Calculated properties

compound	system	functional	remark	log10(k1/s⁻¹), forward step, T = 200 °C	log10(k1/s⁻¹), forward step, T = 300 °C	log10(k1/s⁻¹), forward step, T = 400 °C	common logarithm of the rate constant of the back reaction in s⁻¹ per site, at 300 °C and unit coverages	log₁₀ of the surface reaction probability per collision from the gas phase at 300 °C
loss of CO from adsorbed Rh(acac)(CO)2, giving Rh(acac)(CO)* and CO*, on Rh(100)	acac: acetylacetonate	harmonic transition-state theory on r2SCAN+rVV10//rev-vdW-DF2	the same calculation in rev-vdW-DF2 missed its lab check on barriers	10.8	11.1	11.4	10.0	0.0